Simulation summary

[PBE] paraelectric LiNbO3 (R-3c): formation energy = -2.5 eV per atom [measured: LiNbO3 (R3c): formation enthalpy -1338 kJ/mol]
[PET-OMat-S (machine-learned potential)] Pt3NiGe2Si2 (Pm): lowest Γ-point phonon frequency excluding acoustic modes (imaginary reported as negative) = 49.94 1/cm
[r2SCAN] Al4PAs3 (P3m1): electron effective mass m* = 0.36 m_e
[PBE] Ge3Si3N8 (Cc): cell volume per atom = 12 Å^3/atom
[rev-vdW-DF2] NaSb2NbO6 (P4mm), at 4 GPa: m_h* (harmonic average over directions) = 1.008 m_e
[HSE06@PBE] HgZnCl4, 2D sheet: ionization potential = 8.3 eV
[LDA (VWN)] MoReSe4, 2D sheet: density of states N(E) averaged over approximately E_F ± 0.2 eV = 0.474 states/eV per atom
[PBE] NbVW2 (P2/m): cell length a = 2.756 Å, lattice parameter b = 4.467 Å, c lattice constant = 5.242 Å, calculated density = 13.35 g cm⁻³, mean nearest-neighbour (NN) spacing = 2.717 Å, β angle of the conventional unit cell = 99.75 degrees